First-principles data

Within r2SCAN, cubic BeIr (space group Pm-3m) is found to have an average volume per atom of 10.8 Å^3/atom.